First-principles data

According to r2SCAN+U, LiMn3O(PO4)3 in P21/m has a formation energy of -2.29 eV/atom. According to r2SCAN+rVV10, Sc₃GeSe₂ in No. 12 has a formation energy of -1.63 eV/atom.